Computed values

We ran r2SCAN on CoCuNi₂ [R3m, no. 160] (remark: metallic, and in good metals electrons carry most of the heat) and found that its bulk over shear modulus is 2.41, its longitudinal sound speed is 5.86 km/s, its transverse sound speed is 3.03 km/s, its mean sound speed is 3.39 km/s, its Debye temperature is 457 K and its minimum lattice thermal conductivity is 1.4 W/(m K). We ran r2SCAN on ScCo2RhB [P4/mmm] and found that its electrons per atom (filled shells, B 2p) is 2.7 and its band centre from the Fermi level (filled shells, B 2p) is -4.60 eV. We ran r2SCAN+U on Bi₃Mn₂O₇ [P2₁, no. 4] and found that its electrons per atom (filled shells, Bi 6s) is 1.7, its band centre from the valence band top (filled shells, Bi 6s) is -8.88 eV, its electrons per atom (filled shells, Bi 6p) is 1.4, its band centre from the valence band top (filled shells, Bi 6p) is -4.03 eV, its electrons per atom (filled shells, Mn 3d) is 5.0 and its band centre from the valence band top (filled shells, Mn 3d) is -2.99 eV. When Cl₃GeRb [P2₁/m, no. 11] is calculated with r2SCAN+rVV10, the electron effective mass is 1.80 m_e. We ran r2SCAN on L12 Pt₃Ti and found that its bulk modulus is 259 GPa. When GaMn₂Pt [P4/mmm, no. 123] is calculated with r2SCAN with spin–orbit coupling, the magnetic anisotropy constant is 9.72 MJ/m³ and the magnetic anisotropy energy is 1.8 meV per magnetic atom. When Ca₂CsF₇Rb₂ [I4/mmm, no. 139] is calculated with r2SCAN shifted to the HSE06 gap, the refractive index at long wavelengths is 1.45, the electronic permittivity is 2.12, the refractive index at 589 nm is 1.46, the birefringence at long wavelengths is 0.003, the birefringence at 589 nm is 0.003 and the Abbe number is 94. We ran r2SCAN on Cu₂GaInSe₄ [I4̄2m, no. 121] and found that its field gradient Vzz (Se) is -17.1 ×10²¹ V/m² and its field gradient's asymmetry (Se) is 0.66. When BiCoZr [F4̄3m, no. 216] is calculated with r2SCAN, the elastic constant (C11) is 260 GPa, the elastic constant (C12) is 66.1 GPa and the elastic constant (C44) is 56.3 GPa. We ran r2SCAN on Mg2OsH6 [Fm-3m] and found that its mean Bader charge (Mg) is 1.70 e, its mean Bader charge (Os) is -0.49 e and its mean Bader charge (H) is -0.49 e. When Co₃Ni₂Ta₂ [C2/m, no. 12] is calculated with r2SCAN, the elastic constant (C11) is 329 GPa, the elastic constant (C12) is 172 GPa, the elastic constant (C13) is 98.6 GPa, the elastic constant (C22) is 284 GPa, the elastic constant (C23) is 171 GPa and the elastic constant (C33) is 251 GPa. We ran r2SCAN on NiPd₄Sn₃Sr₂ [P4̄m2, no. 115] and found that its plasma frequency is 3.56 eV, its rms Fermi velocity is 4.53 ×10⁵ m/s, its resistivity times mean free path is 19.0 ×10⁻¹⁶ Ω m², its lowest plasma frequency is 2.03 eV, its highest plasma frequency is 4.12 eV and its resistivity times mean free path along best axis is 14.5 ×10⁻¹⁶ Ω m². When PdV2Se4S2 [C2/m] is calculated with r2SCAN+rVV10, the computed band gap is 0.00 eV. We ran r2SCAN on In₄Rh₃Ru [P4/mmm, no. 123] and found that its reflectance (450 nm) is 47 %, its reflectance (550 nm) is 48 %, its reflectance (633 nm) is 50 % and its reflectance (650 nm) is 50 %. We ran r2SCAN on Sr3Pt2 [R-3] and found that its volume is 29.8 Å³/atom. We ran r2SCAN on Cl₁₂NSc₇ [R3̄, no. 148] and found that its shear modulus is 25.7 GPa, its Young's modulus is 61.5 GPa, its Poisson ratio is 0.20, its density is 2.94 g/cm³, its hydrostatic bulk modulus is 33.8 GPa and its universal anisotropy index is 0.07.